Computed values

Formula  Symmetry  Method  Orientationally averaged effective hole mass (harmonic average) [m_0]
Cd$_{3}$ZnCsPAs$_{2}$  Fmmm  r²SCAN  0.284